First-principles data

Calculations on In migration by the vacancy mechanism in Ta2AlC (P63/mmc) (on Al's site, paired with a vacancy of Al) with r²SCAN (remark: not checked against measurements) yield an Eb(solute–vacancy), with Eb > 0 for attraction of 0.12 eV.
With r2SCAN on HSE06 geometries, we obtain for a vacant Al site paired with a substitutional Hf impurity at the Al site in w-aluminium nitride (charge +1, spin 3/2, about Cs symmetry, nucleus: Hf with 4 N at 1.96 to 2.07 Å, part of the defect, 4.47 Å from the atom with the most spin) (remark: the ground state is unsure; the isotropic part lacks core polarization) an isotropic hyperfine coupling constant of ¹⁷⁷Hf of -2.95 MHz and a ¹⁷⁷Hf anisotropic hyperfine parameter b (A∥ = a + 2b) of 0.44 MHz.